The reaction H* + H* → H2(g) (recombinative desorption) at neighbouring atoms of two dimers in one row (Si-H and Si-H) on H-covered Si(001)-2×1 (2.36 nm² cell) was studied in rev-vdW-DF2//r²SCAN+rVV10 (remark: r2SCAN+rVV10 missed its lab check on barriers), where its activation energy barrier (Ea) equals 2.08 eV, its reverse barrier from the adsorbed products equals -0.08 eV and its overall activation energy, largest rise from any state to a later one, with desorption included equals 2.24 eV. 2H-WS2 (P63/mmc) with a substitutional P_S density of 5.7×10²⁰ cm⁻³ (1.56% of the S sublattice) (bulk layered crystal, periodic array of neutral dopants, at the undoped r2SCAN+rVV10 lattice, no spin-orbit coupling) was studied in TASK on r²SCAN+rVV10 geometries (remark: not checked against measurements), where its shift of the valence band maximum on doping, referenced to the host atomic cores equals 0.082 eV, its retained spectral weight at the valence band maximum (VBM) equals 96 %, its P-projected weight of the valence-band edge equals 2.5 %, its host-core-aligned shift of the conduction band minimum (CBM) with doping equals 0.018 eV, its unfolded spectral weight of the conduction band minimum equals 98 % and its P contribution to the conduction band minimum equals 0.1 %.